Computed values

PBEsol predicts that ZrTi4VN6 in R3 has a density of states within about 0.4 eV of the Fermi energy of 0.434 states/eV per atom, a G_VRH of 154.8 GPa, an E_VRH of 394.9 GPa, a C11 of 555.0 GPa, a C12 of 173.5 GPa and a C13 of 136.4 GPa. r2SCAN predicts that Au2InSnBiSb in P-4m2 has a density of states within about 0.4 eV of the Fermi energy of 0.417 states/eV per atom, a maximum phonon frequency at Γ (simulation cell) of 140.0 cm^-1 and a mixing enthalpy with respect to P-4m2 Au2InSn2Sb and P-4m2 Au2InBi2Sb of -5.280 meV atom⁻¹. GFN1-xTB (tight binding) predicts that monoclinic NbPtS3Se in Pm (remark: doubtful: it relaxed to a cell whose proportions differ from the given one's by over 8%) has a density of states within about 0.4 eV of the Fermi energy of 0.649 states/eV per atom. vdW-DF3-opt2 gives monoclinic WTlOBr4 in C2/m a density of states within about 0.4 eV of the Fermi energy of 0.588 states/eV per atom. PBEsol predicts that tetragonal SrMnSn in P4/nmm (remark: not the ground state) has a density of states within about 0.4 eV of the Fermi energy of 0.811 states/eV per atom, a spin polarization ratio near the Fermi energy of -26.57 % and a maximum local spin moment of 3.703 Bohr magnetons. r2SCAN+SOC predicts that tetragonal Hg2AuCu in P4/mmm has a density of states within about 0.4 eV of the Fermi energy of 0.281 states/eV per atom. PBEsol predicts that MgSn3O4 in Cmcm has a density of states within about 0.4 eV of the Fermi energy of 0.164 states/eV per atom. r2SCAN predicts that rhombohedral Pb2Se3S in R-3m has a density of states within about 0.4 eV of the Fermi energy of 0.577 states/eV per atom, a maximum phonon frequency at Γ (simulation cell) of 243.3 cm^-1 and a mixing enthalpy with respect to Fd-3m PbS2 and Fd-3m PbSe2 of 0.773 meV atom⁻¹.